First-principles data

According to ωB97M-V/SMD//B3LYP-D4 with no outer waters, [Ce(H$_{2}$O)$_{8}$]³⁺(aq) + P$_{2}$O$_{7}$⁴⁻(aq) ⇌ [Ce(P$_{2}$O$_{7}$)(H$_{2}$O)$_{6}$]⁻(aq) + 2 H$_{2}$O (ligand, in any protonation state: pyrophosphate) (remark: this method missed its lab check; the method's mean absolute error on like measurements is 9.3 log units) has a binding constant expressed as log10 K at 25 °C of 30.0 and a standard Gibbs free energy change for the reaction at 25 °C of -171.0 kJ/mol.